First-principles data

Formula	Symmetry	Case	Method	Remark	Result
diffusion of the pair of substitutional C and a vacancy on Si sites in bulk C11b WSi2	-	-	RPBE	not checked against measurements	migration barrier E_m 1.78 eV
diffusion of the interstitial F along the Σ11 (113)[1-10] symmetric tilt grain boundary in L12 Al3Sc	-	-	RPBE	not checked against measurements	ΔE_m ([1-10]) 0.81 eV; ΔE_m ([33-2]) 1.19 eV; migration barrier along the easiest direction, referenced to bulk 0.32 eV; migration barrier in the easiest direction minus the bulk's, plus the segregation energy -0.85 eV
ruthenium aluminide	Pm-3m, No. 221	Hf diffusion via vacancies, starting from Hf on Ru's site and a vacancy of Ru, whose lowest pair has Hf moved to Al's site	PBEsol on r²SCAN geometries	not checked against measurements; an upper bound; activation energies built on it missed their lab check	barrier to long-range 3D migration 2.74 eV; maximum saddle-point energy of the dopant-moving jumps, with the lowest dopant–vacancy pair as zero 1.78 eV
niobium trialuminide	I4/mmm, No. 139	In diffusion via vacancies, on Al's site, paired with a vacancy of Al	PBEsol on r²SCAN geometries	not checked against measurements; activation energies built on it missed their lab check	migration barrier within the (001) plane 0.86 eV; E_m (3D), upper bound 1.44 eV; maximum saddle-point energy of the dopant-moving jumps, with the lowest dopant–vacancy pair as zero 0.80 eV
nickel disilicide	Fm-3m, No. 225	Ti diffusion via vacancies, on Ni's site, paired with a vacancy of Ni	PBEsol on r²SCAN geometries	not checked against measurements; an upper bound; activation energies built on it missed their lab check	barrier to long-range 3D migration 2.16 eV; maximum saddle-point energy of the dopant-moving jumps, with the lowest dopant–vacancy pair as zero 2.16 eV
tungsten semicarbide	P-31m, No. 162	interstitial Pt diffusion	r2SCAN	not checked against measurements	migration barrier within the (001) plane 1.68 eV; barrier to long-range 3D migration 2.68 eV; formation energy of the highest transition state for Pt migration, referenced to bulk Pt 6.14 eV
iridium dioxide	P4₂/mnm, No. 136	interstitial Sn diffusion	RPBE on r²SCAN geometries	not checked against measurements	migration barrier E_m (∥ [001]) 0.83 eV; barrier to long-range 3D migration 1.61 eV; formation energy of the highest transition state for Sn migration, referenced to bulk Sn 5.17 eV; energy of the true interstitial relative to the lowest-energy configuration, in which it occupies a host site 0.05 eV; direct interstitial hopping barrier (no intermediate substitutional configuration) 0.78 eV
titanium silicocarbide	P6₃/mmc, No. 194	Ca diffusion via vacancies, on Si's site, paired with a vacancy of Si	RPBE on r²SCAN geometries	not checked against measurements; activation energies built on it missed their lab check	migration barrier within the (001) plane 0.86 eV; maximum saddle-point energy of the dopant-moving jumps, with the lowest dopant–vacancy pair as zero 0.78 eV
RhAl	Pm-3m	Co migration by the vacancy mechanism, on Rh's site, paired with a vacancy of Rh	RPBE on r²SCAN geometries	not checked against measurements; an upper bound; activation energies built on it missed their lab check	barrier to long-range 3D migration 3.21 eV; maximum saddle-point energy of the dopant-moving jumps, with the lowest dopant–vacancy pair as zero 3.17 eV
adsorbed Pd atom on Si-terminated PdSi(100) (MnP type)	-	ideal cut	RPBE	the same calculation in r2SCAN missed its lab check on pure metals' adatoms; its lowest form is Pd on Si's site plus Si adatom; a lower path may exist; a lower form of the defect may exist; may not be converged with the cell's size; another, rearranged cut of this plane is lower; this ideal face wouldn't be stable in equilibrium	diffusion barrier E_m perpendicular to [010] 0.53 eV; ΔE_f + ΔE_m for diffusive transport perpendicular to [010], stoichiometric crystal at 300 °C 0.87 eV; energy barrier for migration transverse to [010] from the lowest metastable minimum on the path 0.38 eV; transition state energy E_TS across [010] with the unreconstructed defect as the energy zero 0.36 eV
platinum dialuminide	Fm-3m, No. 225	Si diffusion via vacancies, on Al's site, paired with a vacancy of Al	PBEsol on r²SCAN geometries	not checked against measurements; activation energies built on it missed their lab check	barrier to long-range 3D migration 1.44 eV; maximum saddle-point energy of the dopant-moving jumps, with the lowest dopant–vacancy pair as zero 1.44 eV
diffusion of the Ti vacancy along the coherent interface of C54 TiSi2(001) with O-terminated α-quartz SiO2(0001)	-	matched at 1:1 surface cells, rotated by 0.1°, SiO2 strained by -2.9% and -3.4%, with a the shortest axis and c the longest	PBEsol	the same calculation in r2SCAN missed its lab check; an idealized interface	ΔE_m ([110]) 2.53 eV; E_m (in-plane, ⊥ [110]) 2.53 eV; migration barrier along the easiest direction, referenced to bulk -1.32 eV; migration barrier in the easiest direction minus the bulk's, plus the segregation energy -3.19 eV
OsAl	Pm-3m, No. 221	Zn diffusion via vacancies, on Al's site, paired with a vacancy of Al	RPBE on r²SCAN geometries	not checked against measurements; an upper bound; activation energies built on it missed their lab check	barrier to long-range 3D migration 3.65 eV; maximum saddle-point energy of the dopant-moving jumps, with the lowest dopant–vacancy pair as zero 2.05 eV
molybdenum monocarbide	P-6m2, No. 187	interstitial Pt diffusion	RPBE on r²SCAN geometries	not checked against measurements	migration barrier within the (001) plane 1.63 eV; barrier to long-range 3D migration 3.09 eV; formation energy of the highest transition state for Pt migration, referenced to bulk Pt 11.14 eV; energy of the true interstitial relative to the lowest-energy configuration, in which it occupies a host site 1.18 eV; direct interstitial hopping barrier (no intermediate substitutional configuration) 2.23 eV
palladium silicide	P-62m, No. 189	interstitial Mo diffusion	optB86b-vdW on r²SCAN geometries	not checked against measurements; a lower, disordered structure isn't counted; the whole cell distorts, so it may depend on the cell's size	migration barrier within the (001) plane 1.93 eV; formation energy of the highest transition state for Mo migration, referenced to bulk Mo 4.20 eV
titanium monosilicide	Pnma, No. 62	Ta diffusion via vacancies, on Ti's site, paired with a vacancy of Ti, axes b < c < a	r2SCAN	not checked against measurements; activation energies built on it missed their lab check	migration barrier E_m (∥ [010]) 4.08 eV; E_m (3D), upper bound 4.53 eV; maximum saddle-point energy of the dopant-moving jumps, with the lowest dopant–vacancy pair as zero 4.08 eV
Ta2C	P-3m1	Sb migration by the vacancy mechanism, on Ta's site, paired with a vacancy of Ta	r2SCAN	not checked against measurements; activation energies built on it missed their lab check	migration barrier within the (001) plane 5.23 eV; E_m (3D), upper bound 6.91 eV; maximum saddle-point energy of the dopant-moving jumps, with the lowest dopant–vacancy pair as zero 5.23 eV
titanium trialuminide	I4/mmm, No. 139	Sc diffusion via vacancies, on Al's site, paired with a vacancy of Al	PBEsol on r²SCAN geometries	not checked against measurements; an upper bound; activation energies built on it missed their lab check	migration barrier within the (001) plane 1.72 eV; E_m (3D), upper bound 2.33 eV; maximum saddle-point energy of the dopant-moving jumps, with the lowest dopant–vacancy pair as zero 0.82 eV
TiC	Fm-3m	Y migration by the vacancy mechanism, on Ti's site, paired with a vacancy of Ti	optB86b-vdW on r²SCAN geometries	not checked against measurements; an upper bound; a lower path may be missing; activation energies built on it missed their lab check	barrier to long-range 3D migration 5.37 eV; maximum saddle-point energy of the dopant-moving jumps, with the lowest dopant–vacancy pair as zero 5.36 eV
ZrB2	P6/mmm	Ga migration by the interstitial mechanism	r2SCAN	not checked against measurements; a lower path may be missing	barrier to long-range 3D migration 4.72 eV
ditantalum nitride	P-31m, No. 162	interstitial Mg diffusion	RPBE on r²SCAN geometries	not checked against measurements	migration barrier within the (001) plane 1.07 eV; barrier to long-range 3D migration 1.18 eV; formation energy of the highest transition state for Mg migration, referenced to bulk Mg 9.05 eV
diffusion of the Ta vacancy along the Σ7 (21-30) twin boundary in WC-type TaN	-	-	PBEsol	not checked against measurements	ΔE_m ([0001]) 1.23 eV; ΔE_m ([4-510]) 4.23 eV; migration barrier along the easiest direction, referenced to bulk -0.65 eV; migration barrier in the easiest direction minus the bulk's, plus the segregation energy -0.49 eV
tantalum metal	P4₂/mnm, No. 136	interstitial Li diffusion	optB86b-vdW on r²SCAN geometries	not checked against measurements; activation energies built on it missed their lab check	migration barrier E_m (∥ [001]) 0.74 eV; barrier to long-range 3D migration 0.78 eV
Ta2AlC	P63/mmc	Ca migration by the vacancy mechanism, starting from Ca on Al's site and a vacancy of Al, whose lowest pair has Ca moved to Ta's site	r2SCAN	not checked against measurements; an upper bound; activation energies built on it missed their lab check	migration barrier within the (001) plane 1.01 eV; maximum saddle-point energy of the dopant-moving jumps, with the lowest dopant–vacancy pair as zero 0.74 eV